formula  symmetry  case  functional  remark  result
TiSb2  No. 140  r2SCAN lattice parameters and atomic positions  HSE06 + Boltzmann transport with a constant mean free path  the same calculation in r2SCAN missed its lab check  1/(e·abs(mean RH)) at 295 K 0.138 ×10²² cm⁻³; Hall mobility at 295 K normalized to a 1 nm mean free path 6.41 cm2/V·s
LuPtGa  No. 62  structure optimized with r2SCAN, axes chosen so that c > a > b  PBEsol + Boltzmann transport with a constant mean free path  the same calculation in r2SCAN missed its lab check; so anisotropic that a polycrystal's value can lie far from the mean  1/(e·abs(mean RH)) at 295 K 16.1 ×10²² cm⁻³; Hall mobility at 295 K normalized to a 1 nm mean free path 0.275 cm2/V·s
BaPd2Sb2  No. 129  r2SCAN lattice parameters and atomic positions  r2SCAN + Boltzmann transport with a constant mean free path  this method missed its lab check; the bands' parts of the mean Hall coefficient nearly cancel, so unequal scattering could change even its sign; so anisotropic that a polycrystal's value can lie far from the mean  1/(e·abs(mean RH)) at 295 K 6.73 ×10²² cm⁻³; Hall mobility at 295 K normalized to a 1 nm mean free path 0.527 cm2/V·s
BaPtSn3  No. 107  r2SCAN lattice parameters and atomic positions  HSE06 + Boltzmann transport with a constant mean free path  the same calculation in r2SCAN missed its lab check  1/(e·abs(mean RH)) at 295 K 2.64 ×10²² cm⁻³; Hall mobility at 295 K normalized to a 1 nm mean free path 1.12 cm2/V·s
YCI  No. 12  structure optimized with r2SCAN, axes chosen so that c > a > b  r2SCAN + spin-orbit coupling + Boltzmann transport with a constant mean free path  the same calculation in r2SCAN missed its lab check; without dispersion, so weakly bound layers or chains may lie too far apart; so anisotropic that a polycrystal's value can lie far from the mean; numerically unsure, as it hardly conducts in one direction  1/(e·abs(mean RH)) at 295 K 0.301 ×10²² cm⁻³
Ni3Bi2Se2  No. 12  r2SCAN-optimized geometry, lattice parameters a > b > c  LAK + Boltzmann transport with a constant mean free path  the same calculation in r2SCAN missed its lab check  1/(e·abs(mean RH)) at 295 K 3.00 ×10²² cm⁻³; Hall mobility at 295 K normalized to a 1 nm mean free path 0.914 cm2/V·s
CrB-type ScSi  Cmcm  r2SCAN structure, axes c < a < b  LAK + Boltzmann transport with a constant mean free path  the same calculation in r2SCAN missed its lab check; so anisotropic that a polycrystal's value can lie far from the mean  1/(e·abs(mean RH)) at 295 K 4.93 ×10²² cm⁻³; Hall mobility at 295 K normalized to a 1 nm mean free path 0.851 cm2/V·s
Ca2In  No. 62  structure optimized with r2SCAN, axes chosen so that c > a > b  HSE06 + Boltzmann transport with a constant mean free path  the same calculation in r2SCAN missed its lab check  1/(e·abs(mean RH)) at 295 K 2.03 ×10²² cm⁻³; Hall mobility at 295 K normalized to a 1 nm mean free path 0.724 cm2/V·s
BaAl2Si2  I4/mmm  r2SCAN structure  r2SCAN + spin-orbit coupling + Boltzmann transport with a constant mean free path  the same calculation in r2SCAN missed its lab check  1/(e·abs(mean RH)) at 295 K 0.683 ×10²² cm⁻³; Hall mobility at 295 K normalized to a 1 nm mean free path 2.31 cm2/V·s
CaAuIn2  No. 63  at the r2SCAN equilibrium geometry, lattice constants ordered a < c < b  r2SCAN + Boltzmann transport with a constant mean free path  this method missed its lab check  1/(e·abs(mean RH)) at 295 K 5.76 ×10²² cm⁻³; Hall mobility at 295 K normalized to a 1 nm mean free path 0.536 cm2/V·s
C15 Al2Sc  Fd-3m  r2SCAN structure  PBEsol + Boltzmann transport with a constant mean free path  the same calculation in r2SCAN missed its lab check  1/(e·abs(mean RH)) at 295 K 2.13 ×10²² cm⁻³; Hall mobility at 295 K normalized to a 1 nm mean free path 2.11 cm2/V·s
Ta3Ru5B2  No. 127  r2SCAN lattice parameters and atomic positions  r2SCAN + spin-orbit coupling + Boltzmann transport with a constant mean free path  the same calculation in r2SCAN missed its lab check; so anisotropic that a polycrystal's value can lie far from the mean  1/(e·abs(mean RH)) at 295 K 0.227 ×10²² cm⁻³
Nb5N6  No. 193  r2SCAN lattice parameters and atomic positions  r2SCAN + spin-orbit coupling + Boltzmann transport with a constant mean free path  the same calculation in r2SCAN missed its lab check  1/(e·abs(mean RH)) at 295 K 1.60 ×10²² cm⁻³; Hall mobility at 295 K normalized to a 1 nm mean free path 2.10 cm2/V·s
LaB2C2  No. 127  r2SCAN lattice parameters and atomic positions  PBEsol + Boltzmann transport with a constant mean free path  the same calculation in r2SCAN missed its lab check  1/(e·abs(mean RH)) at 295 K 2.13 ×10²² cm⁻³; Hall mobility at 295 K normalized to a 1 nm mean free path 1.74 cm2/V·s
Hf6CoBi2  P-62m  r2SCAN structure  r2SCAN + Boltzmann transport with a constant mean free path  this method missed its lab check; so anisotropic that a polycrystal's value can lie far from the mean  1/(e·abs(mean RH)) at 295 K 0.571 ×10²² cm⁻³
Cd3In  No. 221  r2SCAN lattice parameters and atomic positions  r2SCAN + spin-orbit coupling + Boltzmann transport with a constant mean free path  the same calculation in r2SCAN missed its lab check; the lattice has imaginary phonons at 295 K in one or more functionals  1/(e·abs(mean RH)) at 295 K 30.3 ×10²² cm⁻³; Hall mobility at 295 K normalized to a 1 nm mean free path 0.238 cm2/V·s
MoAl12  No. 204  r2SCAN lattice parameters and atomic positions  r2SCAN + spin-orbit coupling + Boltzmann transport with a constant mean free path  the same calculation in r2SCAN missed its lab check  1/(e·abs(mean RH)) at 295 K 1.10 ×10²² cm⁻³; Hall mobility at 295 K normalized to a 1 nm mean free path 2.59 cm2/V·s
Ba2Pd5Ge4  No. 64  DFT-r2SCAN optimised structure, c0 < a0 < b0  HSE06 + Boltzmann transport with a constant mean free path  the same calculation in r2SCAN missed its lab check; so anisotropic that a polycrystal's value can lie far from the mean  1/(e·abs(mean RH)) at 295 K 2.37 ×10²² cm⁻³; Hall mobility at 295 K normalized to a 1 nm mean free path 0.914 cm2/V·s
LuB12  Fm-3m  r2SCAN structure  HSE06 + Boltzmann transport with a constant mean free path  the same calculation in r2SCAN missed its lab check  1/(e·abs(mean RH)) at 295 K 1.34 ×10²² cm⁻³; Hall mobility at 295 K normalized to a 1 nm mean free path 2.53 cm2/V·s
LiRhSn4  No. 140  r2SCAN lattice parameters and atomic positions  r2SCAN + spin-orbit coupling + Boltzmann transport with a constant mean free path  the same calculation in r2SCAN missed its lab check; may not be converged; so anisotropic that a polycrystal's value can lie far from the mean  1/(e·abs(mean RH)) at 295 K 5.02 ×10²² cm⁻³; Hall mobility at 295 K normalized to a 1 nm mean free path 0.355 cm2/V·s
LaRu4B4  No. 86  r2SCAN lattice parameters and atomic positions  PBEsol + Boltzmann transport with a constant mean free path  the same calculation in r2SCAN missed its lab check  1/(e·abs(mean RH)) at 295 K 1.35 ×10²² cm⁻³; Hall mobility at 295 K normalized to a 1 nm mean free path 2.51 cm2/V·s
Rb3Au7  No. 65  at the r2SCAN equilibrium geometry, lattice constants ordered a < c < b  PBEsol + Boltzmann transport with a constant mean free path  the same calculation in r2SCAN missed its lab check; so anisotropic that a polycrystal's value can lie far from the mean  1/(e·abs(mean RH)) at 295 K 6.55 ×10²² cm⁻³; Hall mobility at 295 K normalized to a 1 nm mean free path 0.286 cm2/V·s
TaPt3  No. 59  at the r2SCAN equilibrium geometry, lattice constants ordered a < c < b  LAK + Boltzmann transport with a constant mean free path  the same calculation in r2SCAN missed its lab check; so anisotropic that a polycrystal's value can lie far from the mean  1/(e·abs(mean RH)) at 295 K 4.97 ×10²² cm⁻³; Hall mobility at 295 K normalized to a 1 nm mean free path 0.780 cm2/V·s
La4B4Cl5  No. 12  r2SCAN-optimized geometry with lattice parameters b < c < a  r2SCAN + spin-orbit coupling + Boltzmann transport with a constant mean free path  the same calculation in r2SCAN missed its lab check; may not be converged; so anisotropic that a polycrystal's value can lie far from the mean; numerically unsure, as it hardly conducts in one direction  1/(e·abs(mean RH)) at 295 K 0.0385 ×10²² cm⁻³
La2Ni2In  No. 55  DFT-r2SCAN optimised structure, c0 < a0 < b0  r2SCAN + spin-orbit coupling + Boltzmann transport with a constant mean free path  the same calculation in r2SCAN missed its lab check; so anisotropic that a polycrystal's value can lie far from the mean  1/(e·abs(mean RH)) at 295 K 1.68 ×10²² cm⁻³; Hall mobility at 295 K normalized to a 1 nm mean free path 1.69 cm2/V·s
HfCuSi  Pnma  r2SCAN structure, axes b < a < c  r2SCAN + Boltzmann transport with a constant mean free path  this method missed its lab check  1/(e·abs(mean RH)) at 295 K 2.33 ×10²² cm⁻³; Hall mobility at 295 K normalized to a 1 nm mean free path 1.45 cm2/V·s
SrMg  No. 221  r2SCAN lattice parameters and atomic positions  r2SCAN + Boltzmann transport with a constant mean free path  this method missed its lab check  1/(e·abs(mean RH)) at 295 K 5.81 ×10²² cm⁻³; Hall mobility at 295 K normalized to a 1 nm mean free path 0.751 cm2/V·s
LaNi9Si2  No. 141  r2SCAN lattice parameters and atomic positions  r2SCAN + Boltzmann transport with a constant mean free path  this method missed its lab check; the bands' parts of the mean Hall coefficient nearly cancel, so unequal scattering could change even its sign; so anisotropic that a polycrystal's value can lie far from the mean  1/(e·abs(mean RH)) at 295 K 15.3 ×10²² cm⁻³; Hall mobility at 295 K normalized to a 1 nm mean free path 0.214 cm2/V·s
YRh2Si  No. 194  r2SCAN lattice parameters and atomic positions  LAK + Boltzmann transport with a constant mean free path  the same calculation in r2SCAN missed its lab check; so anisotropic that a polycrystal's value can lie far from the mean  1/(e·abs(mean RH)) at 295 K 2.03 ×10²² cm⁻³; Hall mobility at 295 K normalized to a 1 nm mean free path 1.19 cm2/V·s
CaCu5-type LaCu5  No. 191  r2SCAN lattice parameters and atomic positions  HSE06 + Boltzmann transport with a constant mean free path  the same calculation in r2SCAN missed its lab check; so anisotropic that a polycrystal's value can lie far from the mean  1/(e·abs(mean RH)) at 295 K 2.22 ×10²² cm⁻³; Hall mobility at 295 K normalized to a 1 nm mean free path 2.78 cm2/V·s
NbNiB2  No. 62  structure optimized with r2SCAN, axes chosen so that c > a > b  HSE06 + Boltzmann transport with a constant mean free path  the same calculation in r2SCAN missed its lab check; so anisotropic that a polycrystal's value can lie far from the mean  1/(e·abs(mean RH)) at 295 K 2.77 ×10²² cm⁻³; Hall mobility at 295 K normalized to a 1 nm mean free path 0.966 cm2/V·s
RhSi  No. 14  r²SCAN geometry, a < b < c setting  PBEsol + Boltzmann transport with a constant mean free path  the same calculation in r2SCAN missed its lab check  1/(e·abs(mean RH)) at 295 K 0.772 ×10²² cm⁻³; Hall mobility at 295 K normalized to a 1 nm mean free path 0.873 cm2/V·s